Simulation summary

Crystal & Case & Theory & Remark & Result \\
\hline
amorphous In-Ga-Zn-O (In:Ga:Zn = 1:1:2) & Zn atom (bonded to 4 O; 2.51 Å from the defect) at interstitial H (charge +1; as a hydroxyl; nearest metals Zn at 2.2 Å, Zn at 2.5 Å, In at 2.6 Å, In at 2.8 Å and In at 2.8 Å) & LAK on r²SCAN geometries & such values missed their lab check; a learned potential made the glass & ⁶⁷Zn NMR quadrupolar coupling parameter C_Q -29.2 MHz \\
amorphous InGaZnO4 of low density (5.24 g/cm³) & Zn atom (bonded to 4 O at 1.86 to 2.37 Å), defect-free, quenched sample 6 & r²SCAN with semicore states & such values missed their lab check; a learned potential made the glass & ⁶⁷Zn NMR quadrupolar coupling parameter C_Q 37.5 MHz \\
a-GaZnO (Ga:Zn = 1:5) & Zn atom (bonded to 4 O at 1.96 to 2.00 Å), defect-free, quenched sample 1 & r²SCAN with semicore states & such values missed their lab check; a learned potential made the glass & ⁶⁷Zn NMR quadrupolar coupling parameter C_Q 16.1 MHz \\
amorphous In-Ga-Zn oxide (In:Ga:Zn = 3:1:2) & Zn atom (bonded to 5 O; to 3 O without the defect; 3.44 Å from the defect) at interstitial H (charge -1; as a hydroxyl; nearest metals Ga at 2.5 Å, In at 2.8 Å, Zn at 2.8 Å, Zn at 3.2 Å and Ga at 3.3 Å) & HSE06 on r²SCAN geometries & such values missed their lab check; a learned potential made the glass; it may ionize in a larger cell; metals trap two of the electrons, and in HSE06 such forms are almost never as stable as charge +1 & ⁶⁷Zn NMR quadrupolar coupling parameter C_Q 28.6 MHz \\
a-InZnO (In:Zn = 1:3) & Zn atom (bonded to 4 O; to 5 O without the defect; 2.11 Å from the defect) at an O vacancy holding two H (charge +2; as one H on metal and a hydroxyl; the missing O was bonded to 2 In and 2 Zn; nearest metals Zn at 1.8 Å, Zn at 2.3 Å, In at 2.5 Å, In at 2.6 Å and Zn at 2.8 Å) & r²SCAN & such values missed their lab check; a learned potential made the glass & ⁶⁷Zn NMR quadrupolar coupling parameter C_Q 35.7 MHz; EFG tensor asymmetry 0.60 \\
amorphous In-Ga-Zn-O (In:Ga:Zn = 1:2:1) & Zn atom (bonded to 3 O and 1 H; to 4 O without the defect; 1.69 Å from the defect) at an O vacancy holding two H (charge 0; as two H on metals; the missing O was bonded to 1 Ga and 3 Zn; nearest metals Zn at 1.7 Å, Zn at 1.9 Å, Zn at 1.9 Å, Ga at 2.4 Å and In at 3.5 Å) & LAK on r²SCAN geometries & such values missed their lab check; a learned potential made the glass; includes a lasting rearrangement of the glass & ⁶⁷Zn NMR quadrupolar coupling parameter C_Q 24.2 MHz \\
amorphous In-Ga-Zn-O (In:Ga:Zn = 1:3:2) & Zn atom (bonded to 4 O at 1.87 to 2.10 Å), defect-free, quenched sample 4 & r²SCAN & such values missed their lab check; a learned potential made the glass & ⁶⁷Zn NMR quadrupolar coupling parameter C_Q 24.4 MHz; EFG tensor asymmetry 0.69 \\
amorphous In-Zn oxide (In:Zn = 1:5) & Zn atom (bonded to 5 O; to 4 O without the defect; 2.44 Å from the defect) at interstitial H (charge +1; as a hydroxyl; nearest metals Zn at 2.4 Å, Zn at 2.4 Å, Zn at 2.4 Å, Zn at 2.5 Å and Zn at 2.5 Å) & r²SCAN & such values missed their lab check; a learned potential made the glass & ⁶⁷Zn NMR quadrupolar coupling parameter C_Q 19.7 MHz; EFG tensor asymmetry 0.81 \\